DFT results

* Ruddlesden-Popper Ba₂SnO₄, under +3% shear between [001] and [100]: HSE calculated electronic band gap 4.4 eV
* AlNbO4 (P2/c), -2% biaxial strain in the (100) plane: GW (G0W0@PBEsol) calculated electronic band gap 5.0 eV